Simulation summary

the graphite–ML SnS₂ interface was studied in r²SCAN+rVV10, where its unrelaxed work of separation equals 0.296 J/m², its spacing equals 3.40 Å, its work function of the contact equals 4.41 eV and its change of vacuum level on adding the sheet equals 0.783 eV.
Within r²SCAN+rVV10, monolayer Sb2Te3 on NiSi2(110) is found to have a unrelaxed work of separation of 0.601 J/m², a spacing of 2.74 Å, a work function of the contact of 4.80 eV and a change of vacuum level on adding the sheet of -0.405 eV.
the graphite–ML MoTe₂ interface was studied in r²SCAN+rVV10, where its unrelaxed work of separation equals 0.319 J/m², its spacing equals 3.68 Å, its work function of the contact equals 4.30 eV and its change of vacuum level on adding the sheet equals 0.284 eV.
Within r²SCAN+rVV10, monolayer InSe on Cu(111) is found to have a unrelaxed work of separation of 0.865 J/m², a spacing of 2.30 Å, a work function of the contact of 4.71 eV and a change of vacuum level on adding the sheet of -0.307 eV.